Calculated properties

V2MnAl [P42/mmc] was studied in SCAN (remark: doubtful: it includes the strain energy of another functional's geometry), where its enthalpy of formation equals -0.16 eV atom⁻¹.

Within DFT (PBEsol), orthorhombic V₂Ru₂CoNiPt₂ [Pmmm, orthorhombic] (2 + 2 superlattice) is found to have a DOS within ~0.4 eV of E_F of 0.897 states/eV per atom.

orthorhombic CoNiCuSn [Amm2, orthorhombic] (1 + 1 superlattice) was studied in DFT (LDA), where its magnetic moment per atom equals 0.00 μB/atom.

orthorhombic MoPtPd [Imm2, orthorhombic] was studied in DFT (PBEsol), where its mean atomic volume equals 14.7 Å3/atom.

An ultrathin sheet of GaAlSeS (two layers, turned 180°, Se over S) was studied in HISS (remark: doubtful), where its E_vac − E_CBM equals 3.22 eV.

orthorhombic Ag₂SiTeSe₂ [Cmc2₁, orthorhombic] was studied in DFT (r2SCAN), where its strong optical absorption onset E_onset at 10 μm⁻¹ equals 1.982 eV, its R(589 nm) equals 31.87 %, its index of refraction n for 589 nm light equals 3.428, its optical extinction coefficient at a wavelength of 589 nm equals 0.721, its index of refraction n for 193 nm light equals 1.946 and its optical extinction coefficient at a wavelength of 193 nm equals 1.671.

Within WC, CrFePt2 [Pmm2] (remark: not the ground state) is found to have a magnetic moment per atom of 1.66 μB/atom.

Within DFT (r2SCAN), Sc4SbAsS2 [R-3m] (2 + 2 superlattice) is found to have a ρ of 4.530 g/cm³, an average nearest-neighbor distance ⟨d_NN⟩ of 2.689 angstrom, a unit cell dimension a of 3.833 angstrom, a length of lattice vector c of 76.15 angstrom, an average bond length from Sb to its 6 closest atoms of 2.884 angstrom and an average bond length from As to its 6 closest atoms of 2.688 angstrom.

Within DFT (LDA), rhombohedral GeHfO₃ [R3m, rhombohedral] (remark: doubtful: it includes the strain energy of another functional's geometry) is found to have an enthalpy of formation of -2.77 eV atom⁻¹.

Within optB88-vdW, SnPtSSe3 [Cm] is found to have an electron band mass of 0.46 m_0.

Within DFT (PBEsol), monoclinic AgCuAlGaSe₂Te₂ [P2, monoclinic] (2 + 2 superlattice) is found to have an electron band mass of 0.07 m_0.

Within DFT (PBEsol), hexagonal BaSrNi₂S₆ [P6̄m2, hexagonal] (1 + 1 superlattice) (remark: doubtful: the average over energy may be far from the value at the Fermi level itself, and can even change the other way) is found to have a DOS within ~0.4 eV of E_F of 0.542 states/eV per atom.

tetragonal SrRhO [P4₂/mmc, tetragonal] was studied in SevenNet-l3i5 (machine-learned potential) (remark: doubtful: it relaxed to a cell whose proportions differ from the given one's by over 8%), where its enthalpy of formation equals -1.13 eV atom⁻¹.

orthorhombic Sn₂Ge₂SPoTe₂ [Cmm2, orthorhombic] (2 + 2 superlattice) was studied in DFT (r2SCAN), where its enthalpy of formation equals -0.11 eV atom⁻¹.

Ag2InGaO4 [P2/c] (2 + 2 superlattice) was studied in r2SCAN+D4 (remark: doubtful: it includes the strain energy of another functional's geometry), where its enthalpy of formation equals -1.37 eV atom⁻¹.

Within hybrid DFT (HSE06), monoclinic BaSrCd₂Bi₂H₂ [P2₁/m, monoclinic] (2 + 2 superlattice) is found to have a median energy of optical transitions of 3.378 eV.